First-principles data

We ran G₀W₀@r2SCAN on Cu2Zn3Ga (space group No. 164) and found that its lifetime of electrons at 2 eV by G0W0 is 16.7 fs, its inelastic mean free path of electrons at 2 eV by G0W0 is 23.6 nm, its inelastic mean free path of electrons at 5 eV by G0W0 is 5.3 nm, its lifetime of holes at 2 eV by G0W0 is 22.0 fs and its inelastic mean free path of holes at 2 eV by G0W0 is 24.1 nm.

When the Cu5Si3 (20-21) surface (space group No. 193) is calculated with DFT (r2SCAN), the surface energy is 0.41 J/m2.

When Hf2Zr2CuAu (space group No. 123) is calculated with DFT (r2SCAN), the density is 11.17 g/cm³, the energy above competing phases is 5 meV/atom, the cohesive energy is 5.54 eV/atom and the states at Fermi level is 0.54 per eV per atom.

When GaAlH4S2BrCl5 (space group No. 1) (gap: G0W0) is calculated with the Bethe-Salpeter equation (on r2SCAN's bands), the binding energy of the lowest singlet exciton by the Bethe-Salpeter equation is 1.472 eV, the height of the first bright exciton above the lowest singlet is 402 meV, the separation of the lowest singlet from the first that isn't dark is 0.000 meV, the total oscillator strength of the first bright exciton is 0.68 per nm³, the best-polarised oscillator strength of the first bright exciton is 2.0 per nm³ and the height of the lowest singlet exciton above the lowest triplet is 366.2 meV.

We ran DFT (r2SCAN) on Ga7AsN6 (space group No. 146) and found that its shear modulus is 96 GPa and its Young's modulus is 241 GPa.

We ran DFT (r2SCAN) on BaMg2WN4 (space group No. 152) and found that its shear modulus is 65 GPa and its Young's modulus is 164 GPa.

We ran DFT-PBEsol on Mg6Si4C4O7 (space group No. 164) and found that its volume is 9.7 Å³/atom.

We ran DFT (r2SCAN) on the TiRu4Si3 (110) surface (space group No. 141) and found that its surface energy is 2.07 J/m2.

When Ca3Cu2Zn2P4 (space group P-3m1) (temperature: 300, bands: hse06, carriers: electrons, doping: 19) is calculated with phonons at Γ and the response to a field (r2SCAN), the static permittivity, as AMSET was given it is 18.0 and the polar phonon's effective energy is 37 meV.

When Sr2Ir2O7 (space group No. 227) is calculated with r2SCAN, with independent particles, the film's extinction coefficient k at 248 nm is 0.95 and the film's refractive index n at 248 nm is 1.68.

We ran DFT (r2SCAN) on the (10-1) surface of NaAlSi6O(CN2)4N6 (space group P21) and found that its surface energy is 1.30 J/m2.

When MgB2N2 (space group No. 166) (temperature: 300, grain: 20) is calculated with hybrid DFT (HSE06), the lattice thermal conductivity in its best direction at 300 K by the Boltzmann equation in HSE06 is 84.89 W/(m K), the mean lattice thermal conductivity with one isotope of each element at 300 K by the Boltzmann equation in HSE06 is 89.47 W/(m K), the share of the heat-carrying phonons' scattering that is by four-phonon collisions at 300 K by the Boltzmann equation in HSE06 is 2.2 %, the free path beyond which half of the heat is carried at 300 K by the Boltzmann equation in HSE06 is 50.6 nm, the lattice thermal conductivity along a at 300 K by the Boltzmann equation in HSE06 is 84.89 W/(m K) and the lattice thermal conductivity along b at 300 K by the Boltzmann equation in HSE06 is 84.89 W/(m K).

We ran DD-RSH-CAM with spin-orbit coupling on RbLaIn4I8 (space group No. 58) and found that its calculated excess of the least direct gap over the band gap by DD-RSH-CAM is 0.03 eV.

We ran DFT (r2SCAN) on BeTe (space group P63mc) and found that its density is 5.01 g/cm³, its energy above competing phases is -463 meV/atom and its cohesive energy is 3.50 eV/atom. Measurements on BeTe (F-43m) find a density of 5.09 g/cm³ and a cohesive energy of 661 kJ/mol (heats of formation).

When MgAl4Ti5N10 (space group P3m1) is calculated with DFT (r2SCAN), the shear modulus is 146 GPa and the Young's modulus is 362 GPa.

When Nb4MoSiP2 (space group No. 140) (spin-orbit: if heavy) is calculated with anisotropic Eliashberg theory in r2SCAN, the superconducting temperature by anisotropic Eliashberg theory in r2SCAN, with any correction for spin-orbit coupling is 1.3 K.